Computed values

Within PBE, Y2ScNbO7 in Cm (+2.4% biaxial strain in the (010) plane, other dimensions held) is found to have an average nearest-neighbor distance ⟨dNN⟩ of 1.999 Å, a smallest first-neighbour distance of oxygen of 1.835 Å and a d_max from O to its first coordination shell of 2.385 Å.
Within HSE06, AlPS₂Te₂ in C2, no. 5 (+1.5% biaxial strain in the (001) plane) is found to have a calculated E_gap of 1.05 eV.
Al₃GaP₃As in R3m, no. 160 (-1.2% uniaxial strain along [0001]) was studied in LDA, where its mean transverse strain ε_trans equals 0.261 %.
Within PBE, Ti₅SiN₈ in I4̄, no. 82 (+2% uniaxial strain along [100], other dimensions held) is found to have a me* of 1.36 mₑ.
MoSb2 in Pnnm (-0.8% biaxial strain in the (001) plane) was studied in PBEsol, where its d_max from Sb to its first coordination shell equals 3.190 Å and its strain perpendicular to the (001) plane equals 0.715 %.
NbVN2 in P-62m was studied in LDA (remark: doubtful: it includes the strain energy of another functional's geometry), where its total-energy difference E − E(ordered P6̄) equals -10.12 meV per atom.
Within PBE, a nanosheet of ordered W₀.₅Mo₀.₅S₂ is found to have an average in-plane Young's modulus Y2D of 130.9 N/m.
ordered AlAs₀.₂₅P₀.₇₅ in P4̄3m, no. 215 was studied in PBEsol, where its a-axis length equals 5.527 Å, its crystal density equals 2.712 g cm⁻³, its average nearest-neighbor distance ⟨dNN⟩ equals 2.387 Å, its smallest first-neighbour distance of arsenic equals 2.434 Å and its d_max from As to its first coordination shell equals 2.434 Å.
HgCdPCl in Pmm2, no. 25 (-1.2% biaxial strain in the (010) plane) was studied in PBE, where its cell volume per atom equals 28.9 Å³ per atom.
Sn₃ZrS₈ in R3̄m, no. 166 (-2% uniaxial strain along [0001]) was studied in RPBE, where its me* equals 0.17 mₑ.
Within PBE, In₄AuCo in R3̄m, no. 166 (-1.2% biaxial strain in the (10-10) plane) is found to have an a-axis length of 4.564 Å, a c of 22.24 Å, a crystal density of 8.990 g cm⁻³, an average nearest-neighbor distance ⟨dNN⟩ of 2.674 Å, a smallest first-neighbour distance of indium of 2.597 Å and a d_max from In to its first coordination shell of 3.220 Å.
HfGeSi2O8 in C2 was studied in r²SCAN, where its cell volume per atom equals 16.5 Å³ per atom.